Computed values

## Mg5S3SeTe [R3m]
r2SCAN meta-GGA results
remark: without LO-TO splitting
highest optical phonon frequency at Γ: 397 cm^-1